When the bound Cl–vacancy pair, with the vacancy on the Hf site, in HfN (hafnium nitride) (No. 225) (Cl coordinated by 6 N and 4 Hf) is calculated with r²SCAN (remark: not checked against measurements; the small cell strains the interstitial, raising its energy), the interstitial Cl–vacancy binding energy without zero-point correction (positive = attractive) is 3.89 eV and the binding energy E_b between the vacancy and the Cl interstitial (zero-point vibrations included, positive if binding is favourable) is 3.90 eV.
We ran PBEsol on rescaled r2SCAN geometries on the bound Cl–vacancy pair, with the vacancy on the B site, in TiB2 (titanium diboride) (No. 191) (Cl coordinated by 3 B and 6 Ti) (remark: not checked against measurements) and found that its interstitial Cl–vacancy binding energy without zero-point correction (positive = attractive) is 6.71 eV and its trapping energy of interstitial chlorine at the vacancy (positive if trapping is favourable, including r2SCAN zero-point energy) is 6.75 eV.